First-principles data

(11$\bar{2}$0)-oriented trigonal LaYO$_3$ surface (space group P3m1), 5.7 Å film / HSE06@PBE / calculated bandgap energy: 3.88 eV
MoPt, slab cut parallel to the (100) plane, about 11 Å thick ({0001} on the underlying hexagonal axes) / PBE / workfunction: 5.09 eV
(110)-oriented tetragonal Ga$_2$SbBi surface (space group I$\bar{4}$2d), 8.9 Å film / PBE / calculated bandgap energy: 0.32 eV
(110)-oriented cubic ordered Cs$_{0.25}$Rb$_{0.75}$ surface (space group Fm$\bar{3}$m), 12.0 Å film / PBEsol / density of states within about 0.2 eV of the Fermi energy: 0.947 states/eV per atom
CdBeSeTe (space group P3m1), Br substituting for Te, 1 in 9 / PBE / a: 4.172 Å / lattice parameter c: 6.963 Å / average distance from the impurity site to the 4 nearest atoms: 2.817 Å / relative change in volume per atom: 1.251 %
hexagonal NiSe (space group P6$_3$/mmc), Fe-for-Ni substitution (Fe$_{\mathrm{Ni}}$), 1 in 16 / PBEsol / substitution energy: 0.36 eV
HfO2 (space group Pca21), (010) surface, 15.1 Å film / HSE06@PBE / ionization energy: 8.24 eV
rhombohedral ordered Cd$_{0.5}$Zn$_{0.5}$Al$_{1.5}$Ga$_{0.5}$O$_4$ (space group R3m) / PBE0@PBE / calculated bandgap energy: 5.28 eV